DFT results

ωB97M-V//r²SCAN+rVV10 run on pristine NiO(100) surface, reaction Ni* + Htfac(g) → Ni(tfac)* + H* (on O) (tfac = trifluoroacetylacetonate) at a top Ni atom (originally bonded to 5 O), surface area of 1.38 nm² per cell (remark: not checked against measurements) finished: reaction energy of the ligand's uptake = -1.70 eV
PBE0-D3(BJ)//ωB97X-D3(BJ) run on the gas-phase abstraction W((CH3)3CN)2(N(CH3)2)2 + CH3 → W((CH3)3CN)2(CH3NCH2)(N(CH3)2) + CH4 (remark: the same calculation in ωB97M-V missed its lab check on transition metals' reaction enthalpies) finished: reaction enthalpy at 298 K = -65.6 kJ/mol